At the r2SCAN level, the (110) surface of Ba2CaMoO6 (Fm-3m) (11.8 Å film) shows an ionization potential (IP) of 5.1 eV.
According to r2SCAN, a (11-20) slab of GaInN2 (R3m) (film thickness 8.5 Å) has an ionization potential (IP) of 5.4 eV.
At the PBE level, a Ta-for-Nb substitution (Ta_Nb) in a sheet of NbReS4 (25% Ta substitution) shows an ionization potential (IP) of 5.7 eV.
At the PBEsol level, a (11-20) slab of AsBiGaIn (R3m) (film thickness 4.4 Å) shows an ionization potential (IP) of 4.7 eV.
According to PBE+D3, a freestanding sheet of I8MgPb3 (P2/m) (2 monolayers) has an ionization potential (IP) of 6.1 eV.
According to r2SCAN, a (010) slab of HfO4Ti (P21212) (film thickness 10.1 Å) has an ionization potential (IP) of 7.1 eV.
According to PBE+D3(BJ), a freestanding sheet of BiSb3Te6 (Cm) (2 monolayers) has an ionization potential (IP) of 4.7 eV.
At the vdW-DF-C09 level, a freestanding sheet of P (in-plane strain ε_xx = ε_yy = +0.8%) shows an ionization potential (IP) of 5.1 eV.
At the HSE06@PBE level, a (001) slab of HfO2 (Pbca) (film thickness 5.0 Å) shows an ionization potential (IP) of 8.5 eV.
According to HSE06@PBE, a (010) slab of PbCl2-type BaI2 (film thickness 10.9 Å) has an ionization potential (IP) of 7.3 eV.
According to HSE06@PBE, the (10-10) surface of Cd2SSe (P63mc) (11.0 Å film) has an ionization potential (IP) of 6.2 eV.
According to PBEsol, a (010) slab of AlBNP (Cm) (film thickness 6.1 Å) has an ionization potential (IP) of 5.0 eV.
According to LDA, a (100) slab of Ge3Si2Sn (I-4m2) (6.1 Å thick hydrogen-passivated film) has an ionization potential (IP) of 4.4 eV.
At the PBE+D3 level, a (11-20) slab of AlAsInSb (R3m) (film thickness 8.7 Å) shows an ionization potential (IP) of 4.8 eV.
At the HSE06@PBE level, a (001) slab of AlO4P (P21) (film thickness 13.5 Å) shows an ionization potential (IP) of 9.2 eV.
At the PBEsol level, a (11-20) slab of GeSi2Sn (R3m) (4.1 Å thick hydrogen-passivated film) shows an ionization potential (IP) of 5.0 eV.
At the HSEsol level, a freestanding sheet of Br6PbSn (R3) (layer count 1) (remark: doubtful) shows an ionization potential (IP) of 7.7 eV.
According to r2SCAN+rVV10, a freestanding sheet of H2MnO2 has an ionization potential (IP) of 2.0 eV.
At the r2SCAN level, the (001) surface of AgReO4 (I41/a) (11.3 Å film) shows an ionization potential (IP) of 7.3 eV.
According to r2SCAN, the (100) surface of In5P3Sb2 (Imm2) (8.6 Å film) has an ionization potential (IP) of 5.2 eV.
At the rev-vdW-DF2 level, a freestanding sheet of Ga2SeTe (P63mc) (2 monolayers) (remark: doubtful) shows an ionization potential (IP) of 5.7 eV.
At the PBE level, the (11-20) surface of Al5PAs4 (R3m) (8.0 Å film) shows an ionization potential (IP) of 5.4 eV.
At the PBEsol level, C substituting for N in a sheet of BN (11.1% C) shows an ionization potential (IP) of 5.5 eV.
According to PBE, the (11-20) surface of Zn4SSe2Te (P3m1) (4.1 Å film) has an ionization potential (IP) of 5.9 eV.
At the r2SCAN level, a (11-20) slab of BrClK2 (R-3m) (film thickness 9.0 Å) shows an ionization potential (IP) of 6.0 eV.
At the PBEsol level, a (0001)-oriented film of Gd2O3 (thickness t ≈ 12 Å) shows an ionization potential (IP) of 5.8 eV.
According to PBE, a (010) slab of HfO4Zr (Pc) (film thickness 5.1 Å) has an ionization potential (IP) of 7.2 eV.
According to PBEsol, a (001) slab of alpha-Sn (9.8 Å thick hydrogen-passivated film) has an ionization potential (IP) of 4.8 eV.
At the r2SCAN level, a (010) slab of Ba2LaO6Ta (C2/m) (film thickness 6.0 Å) shows an ionization potential (IP) of 4.7 eV.
When CdS (phase not stated) is measured, the ionisation energy is 6.7 eV (single crystal, (110) face, 1x1 surface). According to rSCAN, a (110) slab of zinc blende CdS (F-43m) (film thickness 4.2 Å) has an ionization potential (IP) of 6.3 eV.
According to vdW-DF-cx, a freestanding sheet of Hf2S6Ti (C2/m) (2 monolayers) has an ionization potential (IP) of 6.3 eV.
According to PBE, the (10-10) surface of CaMgS2 (R-3m) (5.6 Å film) has an ionization potential (IP) of 4.6 eV.